DFT results

We ran HSE06 on HP3-S2Si and found that its computed smallest direct band-gap energy E_g,dir is 4.33 eV.

We ran r2SCAN on Co2Ni [Cmcm] and found that its bulk modulus B_0 is 227 GPa.

We ran r2SCAN on B3BaC2N(0 0 1) surface [C2/c] and found that its E_surf is 0.8 J/m².

When Al12HfV3 [P42/mnm] is calculated with r2SCAN, the net magnetization is 0.1 μB per atom.